DFT results

r2SCAN+SOC gives the (110) surface of Sn2Ag4La3Ge2 (space group C2/m, #12) (film 19.4 angstroms in thickness) a workfunction of 3.48 eV.